DFT results

Zr3HfS8 (R-3m), freestanding sheet, 1 monolayer / r²SCAN+D3(BJ) / electron affinity 5.25 eV
Hf3Sb (I-4) / DFT (r2SCAN) / density of states within about 0.4 eV of the Fermi level 0.611 states/eV per atom
TiSc3N4 (Cmmm), point defect H_N (next to 5 Sc and 1 Ti), site fraction 1/16 / AM05 / density of states within about 0.4 eV of the Fermi level 0.237 states/eV per atom
Zn3Pd2Ni (P4/mmm) / DFT (r2SCAN) / lattice constant a 2.855 Å / lattice constant c 9.673 Å / density 9.847 g/cm³ / mean distance to the nearest neighbour 2.561 Å / mean distance from Pd to its 13 nearest neighbours 2.742 Å
Ga3Al5P4As4 (Cm) / DFT (r2SCAN) / hole mass (harmonic mean over directions) 0.247 m_e / energy of mixing from Ga2PAs and Al2PAs in the P21/m structure -10.29 meV/atom
CdMgS2 (Pmc21), (010) facet, 7.0 Å thick film / BEEF-vdW (remark: doubtful: it includes the strain energy of another functional's geometry) / surface energy 0.42 J/m2
IrMoSi (Pnma), point defect As_Si, site fraction 1/8 / optB86b-vdW (remark: doubtful: it includes the strain energy of another functional's geometry) / substitution energy 1.24 eV
Ag3SiF7 (Cm), point defect Pb_Ag (3-fold site), site fraction 1/9 / MS1 / calculated widest gap near the Fermi level 1.456 eV / calculated gap between filled and empty levels 0.000 eV
Co5TaTi6 (Immm) / DFT (PBEsol) / calculated band gap 0.00 eV
Ti2V2O7 (C2/m), (010) facet, 12.8 Å thick film / DFT (PBEsol) / net magnetic moment 0.36 μB/atom
MgZn7S7Te (P1), neutral S vacancy (site 5 of 7), 32-atom cell, from the pure elements / DFT (PBEsol) / formation energy 3.45 eV
Al7Cu (P4/mmm), point defect Mn_Cu, site fraction 1/8 / r²SCAN+rVV10 / density of states within about 0.4 eV of the Fermi level 0.354 states/eV per atom / spin polarisation near the Fermi level -2.07 % / largest spin moment on one atom 3.283 μB
CrCo5 (Amm2), (010) surface, 4.9 Å film / MEAM (force field) / surface energy 1.98 J/m2
AlAuTi (P-6m2), (11-20) facet, 8.7 Å thick film / PET-OMat-S (machine-learned potential) / surface energy 1.51 J/m2
ZnSbI (Cmcm), point defect Zn_i^{0}, 30-atom host supercell, chemical potentials taken from the elemental phases / HSE06+D3(BJ) (remark: doubtful: it includes the strain energy of another functional's geometry) / formation energy 1.55 eV
Zr3Se, (110)-oriented film, ca. 8 Å thick / BLYP / work function 2.38 eV
CaZn (R-3m), (11-20) surface, 10.9 Å film / TM / work function 3.27 eV
InMgCa3 (Cmcm), (001) facet, 10.9 Å thick film / DFT (r2SCAN) / calculated band gap 0.00 eV
zirconium trisulfide, freestanding sheet / HSEsol / calculated widest gap near the Fermi level 1.982 eV / calculated gap between filled and empty levels 1.982 eV
Hf5Si3 (P63/mcm) / DFT (r2SCAN) / density of states within about 0.4 eV of the Fermi level 0.439 states/eV per atom
rutile lead dioxide / HSE12 / calculated widest gap near the Fermi level 0.267 eV / calculated gap between filled and empty levels 0.267 eV; vs experiment: optical gap = 1.7 eV (β)
NbTi3ZrN5 (R3m), point defect Vac_Nb^{0}, 40-atom host supercell, chemical potentials taken from the elemental phases / DFT (PBEsol) / formation energy 1.69 eV
Hg4KAs3 (P4/mmm) / WC / calculated band gap 0.00 eV
infinite-layer SrCuO2 (P4/mmm), Bi substituting for Cu, 1 in 8 / hybrid DFT (HSE06) / density of states within about 0.4 eV of the Fermi level 0.136 states/eV per atom
SrAgP (P63/mmc), Cs substituting for Sr, 1 in 18 / hybrid DFT (HSE06) (remark: doubtful: the run may have ended in a false, metastable or unconverged electronic or spin state) / calculated widest gap near the Fermi level 0.867 eV
HfPo (Fm-3m), (001) facet, 11.9 Å thick film / hybrid DFT (HSE06) / calculated band gap 0.00 eV
FeNb5 (P4/mmm) / DFT (r2SCAN) / density of states within about 0.4 eV of the Fermi level 0.996 states/eV per atom / spin polarisation near the Fermi level 7.38 % / largest spin moment on one atom 2.021 μB
NbVC (C2/m), (010) surface, 9.0 Å film / DFT (r2SCAN) / work function 3.38 eV
ZrSi2 (P21/m) / DFT (r2SCAN) / density of states within about 0.4 eV of the Fermi level 0.267 states/eV per atom / shear modulus (Hill average) 99.35 GPa / Young's modulus (Hill average) 237.4 GPa / Poisson's ratio (Hill average) 0.195 / longitudinal speed of sound in a polycrystal 7.335 km/s / transverse speed of sound in a polycrystal 4.517 km/s; vs experiment: ZrSi2 (Cmcm): Poisson's ratio = 0.22; ZrSi2 (orthorhombic, Cmcm): Young's modulus = 234.8 GPa
CuAg6 (R-3m), (11-20) facet, 4.3 Å thick film / DFT (PBEsol) (remark: doubtful) / density of states within about 0.2 eV of the Fermi level 0.387 states/eV per atom
delafossite CoPtO2, point defect Ta_Pt, site fraction 1/7 / AM05+U / density of states within about 0.4 eV of the Fermi level 0.421 states/eV per atom
TaCuSrS4 (P21/m), (100) facet, 11.1 Å thick film / DFT (r2SCAN) / surface energy 1.18 J/m2